DFT results

formula  space group  case  experimental value  method  remark  electron affinity (EA) [eV]
TiSiO₄  I4₁md  (110)-oriented surface, 4.4 Å thick film  -  RPBE  -  4.57
alpha-cristobalite-like CO₂  P4₁2₁2  (100)-oriented surface, 4.1 Å thick film  -  HSE06@PBE  -  2.60
Ga₂AlSb₃  I4̄m2  (100)-oriented surface, 6.6 Å thick film  -  GGA-PBE  -  4.58
ferruccite (NaBF₄)  -  (001)-oriented surface, 6.9 Å thick film  -  GGA-PBEsol  -  1.40
ZnS  -  (110)-oriented film, ~10 Å thick, outermost S replaced by Se  -  HSE06+D3(BJ)  -  3.06
Cd2SSe  Pmn21  (100) surface, 6.3 Å film  -  HSE06@PBE  -  3.69
BeTiCTe  R3m  (11-20) surface, 5.0 Å film  -  GGA-PBEsol  doubtful: the cells may differ in a second way, such as a distortion that only some of them made, so their differences needn't come from the stated change  4.10
ordered Na₂Zn₀.₅Cd₀.₅S₂  I222  (001)-oriented surface, 16.3 Å thick film  -  HSE06@PBE  -  2.44
GaAl2As3  Imm2  (010) surface, 6.1 Å film  -  r²SCAN  -  4.80
CdCl2-type CoCl2  R-3m  sheet, 3 layers  -  MS2  -  5.17
romarchite (SnO)  -  isolated sheet, 1L  SnO (P4/nmm): electron affinity 3.8 eV (printed film about 4 nm thick, UPS)  PBEsol+D3(BJ)  -  2.49
Pb₃Sn₂S₅  C2/m  (010)-oriented surface, 4.2 Å thick film  -  GGA-PBEsol  -  3.29
CuAgBr₂  R3m  (112̄0)-oriented surface, 4.1 Å thick film  -  GGA-PBEsol  -  3.64
AgTlSe  Pnma  (010)-oriented surface, 7.0 Å thick film  -  GGA-PBE  -  3.61
SnSSe  -  isolated sheet  -  r2SCAN+D3(BJ)  doubtful  5.02
tetragonal SrTiO₃  -  (100)-oriented surface, 8.2 Å thick film  SrTiO3 (Pm-3m): electron affinity 3.9 eV  HSE  -  3.16
BiSbS₃  R3m  isolated sheet, 3-layer slab  -  r2SCAN+D3(BJ)  doubtful  5.11
B1 RbF  -  (001)-oriented surface, 17.2 Å thick film  -  SCAN  -  0.34
ordered ZnSe₀.₅Te₀.₅  P3m1  (112̄0)-oriented surface, 6.2 Å thick film  -  RPBE  -  3.22
GaAl2Sb3  P3m1  (11-20) surface, 10.9 Å film  -  GGA-PBEsol  -  4.31
ordered Hf₀.₅Zr₀.₅O₂  Pc  (010)-oriented surface, 10.1 Å thick film  -  GGA-PBEsol  -  3.60
Bi₂Te₂Se  R3̄m  isolated sheet, 2-layer slab  -  DFT-LDA  -  4.80
PbSnO₃  Cmcm  (110)-oriented surface, 12.4 Å thick film  -  PBEsol0  -  2.97
KBiS₂  -  (112̄0)-oriented film, approximately 10 Å thick  -  HSE06@PBE  -  2.95
Rb₂PdC₂  P3̄m1  (112̄0)-oriented surface, 8.0 Å thick film  -  GGA-PBEsol  -  1.82
ordered Ga₀.₅In₀.₅As₀.₅Sb₀.₅  P3m1  (112̄0)-oriented surface, 8.6 Å thick film  -  GGA-PBEsol  -  3.85
Al4P3As  Cm  (010) surface, 3.9 Å film  -  PBE0@PBE  -  3.17
akimotoite (MgSiO₃)  -  (0001)-oriented surface, 4.6 Å thick film  -  revTPSS  -  0.97
zinc-blende AlP  F-43m  (110) surface, 7.7 Å film  -  r2SCAN0  -  3.87
Sb2SeTe2  R3m  sheet, 1 layer  -  HSE06@PBE  doubtful  4.34
ordered AlSe₀.₅S₀.₅  -  isolated sheet  -  GGA-PBEsol  doubtful  4.10
tetragonal LaNbO₄  -  (001)-oriented surface, 11.5 Å thick film  -  optB88-vdW  -  3.04